Relaxed structures from a DFT study of these cases:
- a 2-atom Ni cluster on hydroxylated monoclinic HfO2(-111), with 2.3 terminal OH and 2.3 bridging OH per nm²
- a single Ni adatom on hydroxylated monoclinic HfO2(-111), with 2.3 terminal OH and 2.3 bridging OH per nm²
- a 3-atom Ni cluster on hydroxylated monoclinic HfO2(-111), with 2.3 terminal OH and 2.3 bridging OH per nm²
- a 4-atom Ni cluster on hydroxylated monoclinic HfO2(-111), with 2.3 terminal OH and 2.3 bridging OH per nm²
- a 5-atom Ni cluster on hydroxylated monoclinic HfO2(-111), with 2.3 terminal OH and 2.3 bridging OH per nm²
- a 6-atom Ni cluster on hydroxylated monoclinic HfO2(-111), with 2.3 terminal OH and 2.3 bridging OH per nm²

They can include metastable forms and reference structures, such as a clean host or a free molecule. Learned potentials proposed many of the starting structures, and made any amorphous part.

A slab (H12Hf36Ni2O78, net moment 2 μB), relaxed in r2SCAN+rVV10 with the first 45 atoms held:
128
Lattice="11.8704 0 0 -4.9449 11.0328 0 0 0 29.8" pbc="T T F"
H 5.752 0.768 2.002
H 0.146 4.445 2.002
H 6.412 8.123 2.002
O 6.536 0.736 2.554
O 0.931 4.414 2.554
O 7.197 8.091 2.554
H 7.313 2.318 2.788
H 1.708 5.995 2.788
H -3.897 9.673 2.788
O 7.826 3.063 3.194
O 2.221 6.74 3.194
O -3.384 10.418 3.194
O 10.59 0.437 3.717
O 4.985 4.115 3.717
O -0.62 7.792 3.717
O 4.18 0.523 3.891
O -1.425 4.201 3.891
O 4.84 7.878 3.891
O 1.743 1.993 4.308
Hf 9.5 2.306 4.263
O 8.008 5.67 4.308
Hf 3.895 5.984 4.263
O 2.403 9.348 4.308
Hf -1.71 9.662 4.263
Hf 6.26 0.164 4.484
O 8.253 0.694 4.527
Hf 3.756 2.563 4.467
Hf 0.655 3.842 4.484
O 2.648 4.372 4.527
Hf -1.849 6.241 4.467
Hf 6.92 7.519 4.484
O -2.957 8.05 4.527
Hf 4.416 9.918 4.467
Hf 0.508 0.409 4.787
Hf 6.773 4.087 4.787
Hf 1.168 7.764 4.787
O 5.818 2.115 5.187
O 0.212 5.793 5.187
O 6.478 9.47 5.187
O -0.556 2.245 5.378
O 5.71 5.923 5.378
O 0.105 9.6 5.378
O 8.502 3.201 5.728
O 2.897 6.879 5.728
O -2.708 10.556 5.728
O 3.698 2.766 6.437
O -1.905 6.445 6.433
O 4.357 10.119 6.433
O 6.611 0.152 6.791
O 1.009 3.823 6.79
O 7.273 7.502 6.785
O 0.203 0.299 6.939
O 6.472 3.976 6.943
O 0.865 7.652 6.939
Hf 5.482 1.981 7.304
Hf -0.112 5.655 7.297
Hf 6.153 9.329 7.295
Hf 5.998 5.953 7.55
Hf 0.391 9.631 7.547
O 4.223 0.413 7.625
Hf -0.271 2.277 7.553
O -1.381 4.092 7.614
O 4.885 7.767 7.62
O 9.62 1.682 7.678
Hf 8.515 3.504 7.746
O 4.021 5.356 7.677
O -1.585 9.039 7.673
Hf 2.907 7.169 7.751
Hf -2.703 10.851 7.754
Hf 8.362 0.112 7.979
Hf 2.758 3.792 7.996
Hf -2.849 7.475 7.982
O 1.758 1.792 8.361
O 8.042 5.478 8.351
O 2.429 9.147 8.351
O 7.239 1.954 8.512
O 1.633 5.625 8.505
O -3.975 9.306 8.498
O -1.052 6.69 8.844
O 5.207 10.361 8.841
O 4.543 2.998 8.862
O -0.296 2.538 9.588
O 5.991 6.21 9.576
O 0.38 9.882 9.58
O 8.803 3.54 9.918
O 3.192 7.204 9.919
O -2.416 10.874 9.922
O 2.412 3.647 10.095
O -3.181 7.338 10.081
O 3.077 10.998 10.082
Hf 1.447 1.676 10.517
Hf 7.759 5.382 10.519
Hf 2.131 9.029 10.507
Hf 7.607 1.925 10.743
O -0.013 5.063 10.736
O 6.251 8.742 10.724
O 5.594 1.391 10.754
Hf 4.45 3.201 10.846
Hf 1.978 5.6 10.812
Hf -1.102 6.899 10.808
Hf -3.625 9.278 10.813
Hf 5.15 10.556 10.806
O 0.233 0.087 11.009
O 6.477 3.786 10.974
Hf 5.003 7.142 11.031
O 0.906 7.446 11.016
Hf -0.607 10.825 11.034
Hf -1.273 3.474 11.062
O 9.646 1.547 11.378
O 4.048 5.246 11.389
O -1.551 8.925 11.403
O 3.24 1.643 11.58
O -2.324 5.369 11.565
O 3.92 9.015 11.574
O 0.401 2.707 12.107
O 6.678 6.397 12.08
O 1.068 10.055 12.104
H 0.921 3.452 12.514
H 7.188 7.12 12.53
H 1.559 10.787 12.535
O 1.701 4.99 12.729
O 7.952 8.688 12.731
O 7.273 1.447 12.765
Ni 6.832 3.402 12.897
H 8.048 1.384 13.335
H 2.479 4.95 13.291
H -3.157 8.653 13.315
Ni 7.081 4.261 14.9

A slab (H12Hf36Ni2O78, net moment 2 μB), relaxed in r2SCAN+rVV10 with the first 45 atoms held:
128
Lattice="11.8704 0 0 -4.9449 11.0328 0 0 0 29.8" pbc="T T F"
H 5.752 0.768 2.002
H 0.146 4.445 2.002
H 6.412 8.123 2.002
O 6.536 0.736 2.554
O 0.931 4.414 2.554
O 7.197 8.091 2.554
H 7.313 2.318 2.788
H 1.708 5.995 2.788
H -3.897 9.673 2.788
O 7.826 3.063 3.194
O 2.221 6.74 3.194
O -3.384 10.418 3.194
O 10.59 0.437 3.717
O 4.985 4.115 3.717
O -0.62 7.792 3.717
O 4.18 0.523 3.891
O -1.425 4.201 3.891
O 4.84 7.878 3.891
O 1.743 1.993 4.308
Hf 9.5 2.306 4.263
O 8.008 5.67 4.308
Hf 3.895 5.984 4.263
O 2.403 9.348 4.308
Hf -1.71 9.662 4.263
Hf 6.26 0.164 4.484
O 8.253 0.694 4.527
Hf 3.756 2.563 4.467
Hf 0.655 3.842 4.484
O 2.648 4.372 4.527
Hf -1.849 6.241 4.467
Hf 6.92 7.519 4.484
O -2.957 8.05 4.527
Hf 4.416 9.918 4.467
Hf 0.508 0.409 4.787
Hf 6.773 4.087 4.787
Hf 1.168 7.764 4.787
O 5.818 2.115 5.187
O 0.212 5.793 5.187
O 6.478 9.47 5.187
O -0.556 2.245 5.378
O 5.71 5.923 5.378
O 0.105 9.6 5.378
O 8.502 3.201 5.728
O 2.897 6.879 5.728
O -2.708 10.556 5.728
O 3.7 2.785 6.438
O -1.893 6.454 6.431
O 4.363 10.145 6.434
O 6.617 0.165 6.8
O 1.021 3.82 6.806
O 7.277 7.513 6.775
O 0.201 0.303 6.94
O 6.47 3.977 6.949
O 0.869 7.653 6.943
Hf 5.47 1.992 7.324
Hf -0.099 5.649 7.297
Hf 6.15 9.336 7.291
Hf 5.998 5.963 7.538
Hf 0.394 9.645 7.538
O 4.213 0.404 7.577
Hf -0.267 2.284 7.559
O -1.379 4.093 7.593
O 4.872 7.773 7.568
O 9.622 1.684 7.686
Hf 8.518 3.501 7.736
O 4.035 5.352 7.726
Hf 2.906 7.169 7.747
O -1.577 9.04 7.687
Hf -2.704 10.851 7.756
Hf 8.358 0.121 7.993
Hf 2.783 3.769 8.034
Hf -2.843 7.488 7.966
O 8.055 5.487 8.319
O 2.428 9.16 8.337
O 1.746 1.786 8.377
O 7.242 1.966 8.54
O 1.639 5.622 8.524
O -3.983 9.308 8.503
O -1.046 6.678 8.844
O 4.498 2.886 8.892
O 5.194 10.337 8.859
O 6.054 6.358 9.54
O -0.306 2.553 9.601
O 0.412 9.967 9.572
O 8.845 3.56 9.892
O 3.192 7.256 9.9
O -2.396 10.855 9.915
O 2.406 3.639 10.14
O -3.155 7.363 10.068
O 3.062 11.026 10.11
Hf 7.778 5.401 10.439
Hf 1.45 1.674 10.521
Hf 2.151 9.056 10.48
Hf 7.62 2.006 10.748
O 6.45 3.869 10.706
O -0.016 5.073 10.778
Hf 1.986 5.613 10.805
Hf -1.099 6.899 10.803
O 6.277 8.754 10.805
Hf -3.613 9.279 10.828
Hf 5.153 10.563 10.82
O 0.245 0.088 11.023
O 5.684 1.393 10.977
Hf 4.446 3.216 10.971
Hf 4.996 7.17 11.005
O 0.915 7.46 11.023
Hf -0.6 10.838 11.049
Hf -1.275 3.481 11.084
O 4.062 5.316 11.285
O 9.636 1.514 11.377
O -1.524 8.939 11.446
O 3.217 1.572 11.59
O -2.339 5.386 11.556
O 3.92 9.019 11.573
O 0.402 2.713 12.125
O 6.651 6.279 12.124
O 1.04 9.972 12.141
H 0.936 3.462 12.507
O 7.813 2.967 12.633
H 7.177 7.004 12.56
O 1.781 4.99 12.724
O 7.995 8.588 12.731
H 0.807 9.254 12.74
Ni 6.161 4.063 12.849
H 2.613 4.808 13.19
H -3.083 8.556 13.272
H 8.196 2.504 13.382
Ni 4.445 3.028 13.67

A slab (H12Hf36Ni2O78, net moment 2 μB), relaxed in PBEsol with the first 45 atoms held:
128
Lattice="11.8704 0 0 -4.9449 11.0328 0 0 0 29.8" pbc="T T F"
H 5.752 0.768 2.002
H 0.146 4.445 2.002
H 6.412 8.123 2.002
O 6.536 0.736 2.554
O 0.931 4.414 2.554
O 7.197 8.091 2.554
H 7.313 2.318 2.788
H 1.708 5.995 2.788
H -3.897 9.673 2.788
O 7.826 3.063 3.194
O 2.221 6.74 3.194
O -3.384 10.418 3.194
O 10.59 0.437 3.717
O 4.985 4.115 3.717
O -0.62 7.792 3.717
O 4.18 0.523 3.891
O -1.425 4.201 3.891
O 4.84 7.878 3.891
O 1.743 1.993 4.308
Hf 9.5 2.306 4.263
O 8.008 5.67 4.308
Hf 3.895 5.984 4.263
O 2.403 9.348 4.308
Hf -1.71 9.662 4.263
Hf 6.26 0.164 4.484
O 8.253 0.694 4.527
Hf 3.756 2.563 4.467
Hf 0.655 3.842 4.484
O 2.648 4.372 4.527
Hf -1.849 6.241 4.467
Hf 6.92 7.519 4.484
O -2.957 8.05 4.527
Hf 4.416 9.918 4.467
Hf 0.508 0.409 4.787
Hf 6.773 4.087 4.787
Hf 1.168 7.764 4.787
O 5.818 2.115 5.187
O 0.212 5.793 5.187
O 6.478 9.47 5.187
O -0.556 2.245 5.378
O 5.71 5.923 5.378
O 0.105 9.6 5.378
O 8.502 3.201 5.728
O 2.897 6.879 5.728
O -2.708 10.556 5.728
O 3.71 2.777 6.432
O -1.911 6.436 6.43
O 4.356 10.128 6.434
O 6.621 0.165 6.8
O 1.004 3.825 6.792
O 7.267 7.505 6.781
O 0.204 0.301 6.938
O 6.474 3.975 6.939
O 0.869 7.656 6.934
Hf 5.494 1.98 7.29
Hf -0.118 5.65 7.288
Hf 6.147 9.327 7.284
Hf 6 5.956 7.547
Hf 0.395 9.639 7.54
O 4.225 0.415 7.594
Hf -0.269 2.276 7.577
O -1.378 4.087 7.621
O 4.879 7.763 7.614
O 9.616 1.687 7.692
O 4.021 5.354 7.693
O -1.579 9.044 7.68
Hf -2.703 10.855 7.747
Hf 8.516 3.51 7.761
Hf 2.9 7.164 7.753
Hf 8.364 0.125 8
Hf 2.748 3.793 7.985
Hf -2.85 7.484 7.972
O 1.781 1.799 8.341
O 8.019 5.48 8.359
O 2.423 9.145 8.353
O 7.241 1.975 8.546
O 1.618 5.624 8.507
O -3.979 9.314 8.49
O 4.539 2.972 8.849
O -1.053 6.69 8.828
O 5.201 10.342 8.836
O -0.296 2.453 9.604
O 5.981 6.215 9.583
O 0.387 9.93 9.571
O 3.179 7.187 9.921
O -2.4 10.87 9.912
O 8.848 3.592 9.956
O -3.173 7.364 10.041
O 2.413 3.664 10.072
O 3.076 11.013 10.091
Hf 1.45 1.662 10.499
Hf 7.708 5.383 10.533
Hf 2.137 9.035 10.493
O 6.259 8.72 10.739
Hf 7.606 1.974 10.786
Hf 4.467 3.217 10.8
O -0.076 5.103 10.799
Hf 1.954 5.597 10.8
Hf -1.104 6.958 10.788
Hf -3.621 9.281 10.791
Hf 5.157 10.511 10.799
O 5.621 1.423 10.866
O 0.247 0.056 11.018
O 6.481 3.789 10.965
Hf 4.99 7.128 11.048
O 0.899 7.465 10.993
Hf -0.598 10.836 11.037
Hf -1.248 3.454 11.151
O 9.677 1.452 11.407
O 4.031 5.24 11.414
O -1.547 8.959 11.431
O 3.27 1.657 11.551
O 3.919 8.991 11.563
O -2.424 5.62 11.702
O 0.514 2.697 12.065
O 6.652 6.404 12.109
O 1.088 10.046 12.095
H 0.999 3.482 12.496
H 7.199 7.195 12.478
H 1.676 10.75 12.489
O 1.691 4.967 12.72
O 7.962 8.583 12.695
O 7.473 1.265 12.828
Ni 8.999 2.497 12.97
H 2.508 4.925 13.243
H -3.096 8.516 13.223
H 6.724 1.626 13.333
Ni 9.543 4.599 13.261

A slab (H12Hf36Ni2O78, net moment 2 μB), relaxed in rev-vdW-DF2 with the first 45 atoms held:
128
Lattice="11.8704 0 0 -4.9449 11.0328 0 0 0 29.8" pbc="T T F"
H 5.752 0.768 2.002
H 0.146 4.445 2.002
H 6.412 8.123 2.002
O 6.536 0.736 2.554
O 0.931 4.414 2.554
O 7.197 8.091 2.554
H 7.313 2.318 2.788
H 1.708 5.995 2.788
H -3.897 9.673 2.788
O 7.826 3.063 3.194
O 2.221 6.74 3.194
O -3.384 10.418 3.194
O 10.59 0.437 3.717
O 4.985 4.115 3.717
O -0.62 7.792 3.717
O 4.18 0.523 3.891
O -1.425 4.201 3.891
O 4.84 7.878 3.891
O 1.743 1.993 4.308
Hf 9.5 2.306 4.263
O 8.008 5.67 4.308
Hf 3.895 5.984 4.263
O 2.403 9.348 4.308
Hf -1.71 9.662 4.263
Hf 6.26 0.164 4.484
O 8.253 0.694 4.527
Hf 3.756 2.563 4.467
Hf 0.655 3.842 4.484
O 2.648 4.372 4.527
Hf -1.849 6.241 4.467
Hf 6.92 7.519 4.484
O -2.957 8.05 4.527
Hf 4.416 9.918 4.467
Hf 0.508 0.409 4.787
Hf 6.773 4.087 4.787
Hf 1.168 7.764 4.787
O 5.818 2.115 5.187
O 0.212 5.793 5.187
O 6.478 9.47 5.187
O -0.556 2.245 5.378
O 5.71 5.923 5.378
O 0.105 9.6 5.378
O 8.502 3.201 5.728
O 2.897 6.879 5.728
O -2.708 10.556 5.728
O 3.703 2.771 6.449
O -1.917 6.432 6.446
O 4.35 10.122 6.45
O 6.623 0.161 6.816
O 1.007 3.82 6.808
O 7.271 7.5 6.797
O 0.201 0.297 6.957
O 6.471 3.97 6.958
O 0.865 7.651 6.952
Hf 5.493 1.981 7.312
Hf -0.117 5.651 7.309
Hf 6.149 9.329 7.306
O 4.224 0.412 7.629
Hf -0.271 2.271 7.609
Hf 5.998 5.951 7.573
O 4.88 7.76 7.646
Hf 0.394 9.633 7.567
O 9.613 1.677 7.702
O -1.38 4.085 7.655
O 4.019 5.345 7.7
O -1.582 9.034 7.689
Hf 8.514 3.5 7.777
Hf 2.898 7.156 7.771
Hf -2.706 10.847 7.766
Hf 8.361 0.111 8.03
Hf 2.744 3.784 8.018
Hf -2.853 7.473 8.005
O 1.78 1.792 8.377
O 8.023 5.472 8.391
O 2.426 9.137 8.385
O 1.615 5.618 8.541
O -3.982 9.305 8.527
O 7.237 1.967 8.584
O 4.544 2.973 8.891
O -1.048 6.687 8.871
O 5.206 10.339 8.879
O 5.972 6.189 9.626
O 0.377 9.902 9.615
O -0.305 2.443 9.653
O 8.847 3.575 9.996
O 3.186 7.176 9.96
O -2.398 10.859 9.952
O 2.409 3.651 10.128
O -3.179 7.347 10.097
O 3.072 10.997 10.139
Hf 1.449 1.652 10.55
Hf 2.138 9.021 10.542
Hf 7.712 5.367 10.574
Hf 7.607 1.956 10.846
O -0.067 5.08 10.841
Hf -1.103 6.94 10.843
O 6.258 8.698 10.781
O 5.618 1.398 10.891
Hf 4.469 3.203 10.857
Hf 1.956 5.584 10.876
Hf -3.623 9.267 10.865
Hf 5.157 10.502 10.856
O 6.485 3.774 11.037
O 0.9 7.453 11.05
O 0.244 0.047 11.079
Hf 4.985 7.113 11.107
Hf -0.603 10.818 11.096
Hf -1.265 3.453 11.216
O 9.666 1.442 11.474
O 4.036 5.222 11.481
O -1.548 8.938 11.495
O 3.265 1.642 11.631
O 3.914 8.976 11.642
O -2.412 5.564 11.755
O 0.501 2.667 12.142
O 6.652 6.372 12.182
O 1.082 10.02 12.168
H 0.978 3.409 12.615
H 7.183 7.136 12.58
H 1.661 10.7 12.597
O 1.69 5.034 12.821
O 7.954 8.632 12.793
O 7.449 1.308 12.909
Ni 9.014 2.512 13.091
H 6.695 1.661 13.411
Ni 9.601 4.617 13.411
H 2.487 5.02 13.376
H -3.128 8.599 13.358

A slab (H12Hf36Ni2O78, net moment 2 μB), relaxed in PBEsol with the first 45 atoms held:
128
Lattice="11.8704 0 0 -4.9449 11.0328 0 0 0 29.8" pbc="T T F"
H 5.752 0.768 2.002
H 0.146 4.445 2.002
H 6.412 8.123 2.002
O 6.536 0.736 2.554
O 0.931 4.414 2.554
O 7.197 8.091 2.554
H 7.313 2.318 2.788
H 1.708 5.995 2.788
H -3.897 9.673 2.788
O 7.826 3.063 3.194
O 2.221 6.74 3.194
O -3.384 10.418 3.194
O 10.59 0.437 3.717
O 4.985 4.115 3.717
O -0.62 7.792 3.717
O 4.18 0.523 3.891
O -1.425 4.201 3.891
O 4.84 7.878 3.891
O 1.743 1.993 4.308
Hf 9.5 2.306 4.263
O 8.008 5.67 4.308
Hf 3.895 5.984 4.263
O 2.403 9.348 4.308
Hf -1.71 9.662 4.263
Hf 6.26 0.164 4.484
O 8.253 0.694 4.527
Hf 3.756 2.563 4.467
Hf 0.655 3.842 4.484
O 2.648 4.372 4.527
Hf -1.849 6.241 4.467
Hf 6.92 7.519 4.484
O -2.957 8.05 4.527
Hf 4.416 9.918 4.467
Hf 0.508 0.409 4.787
Hf 6.773 4.087 4.787
Hf 1.168 7.764 4.787
O 5.818 2.115 5.187
O 0.212 5.793 5.187
O 6.478 9.47 5.187
O -0.556 2.245 5.378
O 5.71 5.923 5.378
O 0.105 9.6 5.378
O 8.502 3.201 5.728
O 2.897 6.879 5.728
O -2.708 10.556 5.728
O 3.702 2.774 6.437
O -1.903 6.451 6.432
O 4.36 10.124 6.432
O 6.612 0.156 6.79
O 1.01 3.828 6.791
O 7.274 7.505 6.786
O 0.207 0.301 6.936
O 6.476 3.978 6.941
O 0.868 7.654 6.936
Hf 5.484 1.978 7.296
Hf -0.113 5.653 7.289
Hf 6.153 9.327 7.287
Hf 0.395 9.636 7.545
O 4.22 0.415 7.607
Hf -0.266 2.283 7.551
O -1.385 4.094 7.598
Hf 6.003 5.958 7.552
O 4.884 7.767 7.61
O 9.622 1.689 7.689
O 4.025 5.359 7.688
O -1.582 9.043 7.685
Hf 8.51 3.507 7.751
Hf 2.904 7.171 7.753
Hf -2.705 10.854 7.754
Hf 8.365 0.118 7.981
Hf 2.761 3.798 7.997
Hf -2.846 7.479 7.985
O 1.756 1.797 8.362
O 8.035 5.482 8.361
O 2.422 9.149 8.35
O 7.236 1.953 8.514
O 1.633 5.627 8.506
O -3.974 9.306 8.5
O -1.052 6.685 8.838
O 5.21 10.358 8.832
O 4.548 2.992 8.863
O -0.29 2.561 9.579
O 5.988 6.217 9.58
O 0.385 9.911 9.575
O 8.8 3.546 9.92
O 3.191 7.211 9.92
O -2.412 10.882 9.921
O 2.419 3.658 10.086
O -3.174 7.344 10.078
O 3.086 10.997 10.075
Hf 1.446 1.687 10.518
Hf 7.751 5.39 10.537
Hf 2.131 9.037 10.508
Hf 7.619 1.928 10.738
O -0.011 5.078 10.742
O 6.257 8.757 10.731
O 5.603 1.409 10.794
Hf 4.449 3.209 10.84
Hf 1.982 5.612 10.798
Hf -1.106 6.899 10.801
Hf -3.617 9.292 10.794
Hf 5.152 10.557 10.795
O 0.237 0.094 11.008
O 6.486 3.788 11.019
Hf 5.011 7.148 11.041
O 0.904 7.454 11.015
Hf -0.6 10.829 11.04
Hf -1.264 3.478 11.062
O 9.663 1.554 11.372
O 4.043 5.257 11.398
O -1.551 8.934 11.407
O 3.243 1.656 11.568
O -2.322 5.372 11.564
O 3.925 9.02 11.567
O 0.416 2.732 12.092
O 6.696 6.444 12.076
O 1.076 10.065 12.095
H 0.95 3.523 12.475
H 7.224 7.226 12.482
H 1.589 10.829 12.502
O 7.332 1.301 12.749
O 1.69 4.93 12.702
O 7.959 8.64 12.707
Ni 6.801 3.195 12.903
H -3.108 8.585 13.25
H 8.14 1.228 13.289
H 2.482 4.867 13.26
Ni 7.095 4.284 14.712

A slab (H12Hf36Ni2O78, net moment 2 μB), relaxed in rev-vdW-DF2 with the first 45 atoms held:
128
Lattice="11.8704 0 0 -4.9449 11.0328 0 0 0 29.8" pbc="T T F"
H 5.752 0.768 2.002
H 0.146 4.445 2.002
H 6.412 8.123 2.002
O 6.536 0.736 2.554
O 0.931 4.414 2.554
O 7.197 8.091 2.554
H 7.313 2.318 2.788
H 1.708 5.995 2.788
H -3.897 9.673 2.788
O 7.826 3.063 3.194
O 2.221 6.74 3.194
O -3.384 10.418 3.194
O 10.59 0.437 3.717
O 4.985 4.115 3.717
O -0.62 7.792 3.717
O 4.18 0.523 3.891
O -1.425 4.201 3.891
O 4.84 7.878 3.891
O 1.743 1.993 4.308
Hf 9.5 2.306 4.263
O 8.008 5.67 4.308
Hf 3.895 5.984 4.263
O 2.403 9.348 4.308
Hf -1.71 9.662 4.263
Hf 6.26 0.164 4.484
O 8.253 0.694 4.527
Hf 3.756 2.563 4.467
Hf 0.655 3.842 4.484
O 2.648 4.372 4.527
Hf -1.849 6.241 4.467
Hf 6.92 7.519 4.484
O -2.957 8.05 4.527
Hf 4.416 9.918 4.467
Hf 0.508 0.409 4.787
Hf 6.773 4.087 4.787
Hf 1.168 7.764 4.787
O 5.818 2.115 5.187
O 0.212 5.793 5.187
O 6.478 9.47 5.187
O -0.556 2.245 5.378
O 5.71 5.923 5.378
O 0.105 9.6 5.378
O 8.502 3.201 5.728
O 2.897 6.879 5.728
O -2.708 10.556 5.728
O -1.901 6.449 6.447
O 4.357 10.135 6.447
O 3.692 2.776 6.455
O 6.615 0.153 6.815
O 1.021 3.827 6.816
O 7.28 7.511 6.796
O 0.201 0.297 6.953
O 6.472 3.975 6.962
O 0.869 7.646 6.961
Hf 5.466 1.992 7.344
Hf -0.101 5.649 7.314
Hf 6.15 9.334 7.307
O 4.216 0.401 7.625
Hf -0.266 2.284 7.563
O -1.385 4.093 7.627
Hf 6.001 5.961 7.568
O 4.873 7.771 7.605
Hf 0.396 9.635 7.573
O 9.62 1.679 7.695
O 4.031 5.349 7.722
O -1.583 9.031 7.694
Hf 8.507 3.496 7.762
Hf 2.904 7.159 7.77
Hf -2.706 10.843 7.77
Hf 8.357 0.113 8.013
Hf -2.846 7.473 8.008
Hf 2.785 3.768 8.067
O 1.747 1.789 8.391
O 8.04 5.481 8.374
O 2.433 9.148 8.381
O -3.985 9.305 8.539
O 7.236 1.951 8.557
O 1.637 5.609 8.565
O 4.521 2.932 8.928
O -1.049 6.671 8.884
O 5.198 10.344 8.889
O -0.315 2.528 9.62
O 6.005 6.299 9.595
O 0.381 9.882 9.629
O 8.827 3.531 9.945
O -2.397 10.872 9.945
O 3.206 7.22 9.952
O -3.168 7.351 10.123
O 3.066 11.016 10.144
O 2.426 3.625 10.198
Hf 1.426 1.67 10.536
Hf 7.744 5.391 10.527
Hf 2.142 9.017 10.539
Hf 7.591 1.962 10.792
O -0.011 5.059 10.803
O 6.262 8.765 10.813
O 5.599 1.374 10.871
O 6.49 3.822 10.86
Hf 1.992 5.599 10.868
Hf -1.108 6.882 10.858
Hf -3.615 9.288 10.865
Hf 5.141 10.564 10.862
Hf 4.505 3.249 11.029
O 0.224 0.098 11.06
Hf -1.268 3.473 11.111
Hf 5.012 7.16 11.096
O 0.907 7.439 11.064
Hf -0.603 10.793 11.122
O 4.065 5.294 11.443
O 9.61 1.555 11.477
O -1.544 8.912 11.487
O -2.346 5.342 11.636
O 3.914 9.022 11.647
O 3.136 1.502 11.727
O 6.696 6.38 12.149
O 0.398 2.706 12.171
O 1.08 9.988 12.192
H 0.925 3.483 12.554
H 7.216 7.135 12.569
O 1.72 4.96 12.795
O 7.972 8.678 12.801
H 1.568 10.619 12.754
O 7.357 1.976 12.906
H 2.526 4.817 13.326
Ni 3.675 2.192 13.399
H -3.103 8.638 13.355
H 8.14 1.876 13.475
Ni 5.745 2.851 13.471

A slab (H12Hf36Ni3O78, net moment 2 μB), relaxed in r2SCAN+rVV10 with the first 45 atoms held:
129
Lattice="11.8704 0 0 -4.9449 11.0328 0 0 0 29.8" pbc="T T F"
H 5.752 0.768 2.002
H 0.146 4.445 2.002
H 6.412 8.123 2.002
O 6.536 0.736 2.554
O 0.931 4.414 2.554
O 7.197 8.091 2.554
H 7.313 2.318 2.788
H 1.708 5.995 2.788
H -3.897 9.673 2.788
O 7.826 3.063 3.194
O 2.221 6.74 3.194
O -3.384 10.418 3.194
O 10.59 0.437 3.717
O 4.985 4.115 3.717
O -0.62 7.792 3.717
O 4.18 0.523 3.891
O -1.425 4.201 3.891
O 4.84 7.878 3.891
O 1.743 1.993 4.308
Hf 9.5 2.306 4.263
O 8.008 5.67 4.308
Hf 3.895 5.984 4.263
O 2.403 9.348 4.308
Hf -1.71 9.662 4.263
Hf 6.26 0.164 4.484
O 8.253 0.694 4.527
Hf 3.756 2.563 4.467
Hf 0.655 3.842 4.484
O 2.648 4.372 4.527
Hf -1.849 6.241 4.467
Hf 6.92 7.519 4.484
O -2.957 8.05 4.527
Hf 4.416 9.918 4.467
Hf 0.508 0.409 4.787
Hf 6.773 4.087 4.787
Hf 1.168 7.764 4.787
O 5.818 2.115 5.187
O 0.212 5.793 5.187
O 6.478 9.47 5.187
O -0.556 2.245 5.378
O 5.71 5.923 5.378
O 0.105 9.6 5.378
O 8.502 3.201 5.728
O 2.897 6.879 5.728
O -2.708 10.556 5.728
O 3.717 2.778 6.434
O -1.899 6.475 6.43
O 4.354 10.144 6.437
O 6.63 0.157 6.806
O 1.014 3.83 6.779
O 7.275 7.514 6.795
O 0.203 0.305 6.947
O 0.862 7.661 6.94
O 6.477 3.97 6.955
Hf 5.51 1.971 7.294
Hf -0.115 5.661 7.29
Hf 6.126 9.348 7.323
Hf -0.268 2.288 7.546
Hf 0.394 9.648 7.541
O 4.224 0.416 7.574
O -1.394 4.099 7.558
Hf 6.001 5.965 7.553
O 4.877 7.753 7.571
O 9.632 1.683 7.726
Hf 8.517 3.498 7.748
O 4.033 5.343 7.695
Hf 2.91 7.167 7.748
O -1.578 9.047 7.696
Hf -2.697 10.862 7.744
Hf 8.395 0.093 8.047
Hf 2.759 3.794 7.974
Hf -2.853 7.487 7.979
O 1.78 1.809 8.334
O 8.051 5.491 8.335
O 2.41 9.148 8.358
O 1.625 5.628 8.491
O -3.97 9.322 8.516
O 7.239 1.943 8.563
O -1.077 6.671 8.848
O 4.544 2.929 8.872
O 5.147 10.255 8.876
O -0.226 2.688 9.546
O 6.016 6.257 9.584
O 0.388 9.979 9.592
O 8.829 3.585 9.906
O 3.227 7.179 9.877
O -2.354 10.901 9.906
O 2.449 3.694 10.076
O -3.183 7.381 10.103
O 3.087 10.998 10.194
Hf 1.478 1.731 10.465
Hf 7.761 5.383 10.472
Hf 2.125 9.021 10.474
O 0.226 0.163 10.71
Hf 7.633 1.99 10.788
Hf 4.505 3.227 10.818
O 0.012 5.132 10.77
Hf 2.002 5.628 10.791
Hf -1.115 6.925 10.805
Hf -3.619 9.358 10.753
O 6.505 3.806 10.89
O 0.891 7.477 10.938
O 6.281 8.736 10.866
O 5.667 1.422 11.036
Hf -1.229 3.55 11.041
Hf 5.186 10.577 10.982
Hf 5.009 7.117 11.096
Hf -0.598 10.844 11.073
O 9.732 1.657 11.271
O 4.079 5.233 11.422
O -1.585 8.949 11.439
O 3.261 1.674 11.555
O -2.332 5.389 11.574
O 3.778 8.753 11.671
O 0.443 2.732 12.076
O 6.702 6.292 12.131
O 1.054 9.972 12.143
H 0.961 3.458 12.508
O 1.719 5.072 12.726
H 7.17 6.879 12.735
H 1.634 10.549 12.659
O -3.862 9.637 12.831
O 7.852 2.079 12.857
Ni 9.488 0.9 13.12
Ni 4.338 9.612 13.233
H 2.505 5.059 13.279
H -3.1 9.512 13.403
Ni 6.322 10.468 13.446
H 7.166 2.248 13.505
